Computed values

Calculations on the point defect Pb(Ru) (site 2 of 2) in 9R-RuBaO3 (site fraction 1/6) with PET-OMAD-S (machine-learned potential) yield a ΔE_sub of 1.42 eV. Calculations on the neutral point defect V(Sn) in SnAuAgBaSe4 (C2) (32-atom simulation cell) with DD-r2SCANH yield a computed maximum bandgap in the neighbourhood of the Fermi energy of 0.634 eV, a net spin magnetization integrated over the cell of 2 μ_B and a largest local magnetic moment (spin contribution) of 0.281 μ_B. With HSE06+D3(BJ), we obtain for PtSnS2Te2 (P3m1) an elastic tensor component C33 of 34.71 GPa, an elastic tensor component C44 of 20.37 GPa and a Poisson's ratio (Voigt–Reuss–Hill average) of 0.337. With HSE, we obtain for Ag2SrTe2 (C2/c) a computed bandgap energy of 1.82 eV. Calculations on TaZrHfTe6 (Cm) with r²SCAN (remark: doubtful: it includes the strain energy of another functional's geometry) yield a mixing energy relative to Hf2TaTe6 and Zr2TaTe6 in the C2/m structure of -0.402 meV per atom. Calculations on the point defect Bi(Sb) (site 1 of 4) in Al3Ga5As4Sb4 (Cm) (site fraction 1/8) with r²SCAN yield a length of lattice vector a of 27.45 angstrom, a lattice constant b of 4.190 angstrom, a lattice parameter c of 7.262 angstrom, an average of the 4 shortest interatomic distances from the doping site of 2.667 angstrom and an atomic volume change ΔΩ/Ω0 of 0.644 %. With r²SCAN, we obtain for Ge substituting for Au in purple plague (AuAl2) (Fm-3m) (1 in 8) a ΔE_sub of 1.45 eV. With TM, we obtain for the point defect Hf(Ga) (site 1 of 2) in epsilon-GaSe (site fraction 1/16) a net spin magnetization integrated over the cell of 0.907 μ_B and a largest local magnetic moment (spin contribution) of 0.331 μ_B. With r²SCAN, we obtain for the point defect Na(Ta) (3-fold site) in hexagonal perovskite Ta4Ba5O15 (site fraction 1/4) a net spin magnetization integrated over the cell of 4 μ_B and a largest local magnetic moment (spin contribution) of 1.072 μ_B. Calculations on MgNi2Al (P4/mmm) with MACE-MPA-0 (machine-learned potential) yield an elastic tensor component C44 of 84.50 GPa, a Poisson's ratio (Voigt–Reuss–Hill average) of 0.298, a polycrystalline longitudinal sound velocity of 5.811 km/s, a polycrystalline shear wave velocity of 3.116 km/s and an elastic-constant Debye temperature TD of 440.4 K. Calculations on Zn3Hg3Se4Te2 (Cm) with PET-OMat-S (machine-learned potential) yield an E_form of -0.37 eV atom⁻¹. Calculations on NbAgSeS2 (Cmc21) with PET-OMAD-S (machine-learned potential) yield a polycrystalline shear wave velocity of 2.232 km/s and an elastic-constant Debye temperature TD of 282.3 K. With r²SCAN, we obtain for the point defect Li(Ga) in Ga2Ti6As (P-62m) (16.7% Li doping) a DOS within ~0.4 eV of EF of 0.882 states/eV per atom. Calculations on a (11-20) slab of AgScTe2 (R3m) (t_film = 4.2 Å) with HISS+SOC yield a computed bandgap energy of 2.64 eV. With HISS, we obtain for a (100) slab of Al2Fe3 (Fdd2) (t_film = 8.6 Å) (remark: doubtful: the cells may differ in a second way, such as a distortion that only some of them made, so their differences needn't come from the stated change) a DOS within ~0.2 eV of EF of 0.189 states/eV per atom, a spin polarisation in the vicinity of the Fermi level of 16.88 % and a largest local magnetic moment (spin contribution) of 3.137 μ_B. Calculations on a thin film exposing the (10-11) face of Zn2Sr (thickness ≈ 14 Å) with r²SCAN yield a computed bandgap energy of 0.00 eV. Calculations on a sheet of TiCl3 (C2/c) (1 layer) with rVV10 yield a net magnetization of 0.25 μB/atom. Calculations on Ti2Pt2Pd (P4/mbm) with r2SCAN+SOC yield a DOS within ~0.4 eV of EF of 0.625 states/eV per atom. Calculations on Bi2UO6 (P-3m1) with HSE yield a computed direct band gap of 3.255 eV. Calculations on ScNaCs2H6 (Fm-3m) with r²SCAN yield a computed bandgap energy of 3.33 eV. With r²SCAN, we obtain for the neutral point defect V(Au) (site 2 of 4) in In6Au7Sb2 (P-3m1) (45-atom simulation cell, with respect to the elemental phases) (remark: doubtful) a ΔEf of 0.41 eV. Calculations on Mg2BeTeSeS (Cm) with HSE (remark: doubtful) yield a hole eff. mass (directional harmonic avg.) of 0.550 m0. With GGA-PBEsol, we obtain for CoNi5Cu4 (P4/mmm) a length of lattice vector a of 2.468 angstrom and a lattice parameter c of 17.57 angstrom. Calculations on a 2D form of Hf5S7Se3 (Cm) (1L) with rVV10 yield an ionization energy of 6.09 eV. With HSE, we obtain for a (110) slab of NaCl-type SrS (t_film = 10.6 Å) an EA of 1.73 eV. With GGA-PBEsol, we obtain for the (11-20) surface of Cr4GeC2As (P-6m2) (7.3 Å film) (remark: doubtful) a DOS within ~0.2 eV of EF of 0.904 states/eV per atom. Calculations on the point defect Pb(In) in Sn2InMg9 (P4/mmm) (site fraction 1/4) with GGA-PBEsol yield a ΔE_sub of 0.06 eV. With vdW-DF2, we obtain for the (100) surface of Ca2Cu2Ga (C2/c) (13.7 Å film) a DOS within ~0.2 eV of EF of 0.571 states/eV per atom. With BEEF-vdW, we obtain for a (100) slab of SnNi5 (Cmmm) (t_film = 5.5 Å) (remark: doubtful: it includes the strain energy of another functional's geometry) a surface energy of 1.75 J/m2. With SG4, we obtain for the point defect Cd(Bi) in tetradymite-type Bi2Te2Se (site fraction 1/14) (remark: doubtful: it includes the strain energy of another functional's geometry) a ΔE_sub of 0.60 eV. Calculations on Zr4ScSe8 (R-3m) with HSE yield a DOS within ~0.4 eV of EF of 0.335 states/eV per atom. With PBEsol+DMFT, we obtain for the point defect Te(Ge) in GeCu2O4 (Fddd) (site fraction 1/4) (remark: not the ground state) a maximum long-time d-shell magnetic moment in the paramagnetic phase of 0.882 μ_B and a maximum equal-time d-shell moment of 0.954 μ_B.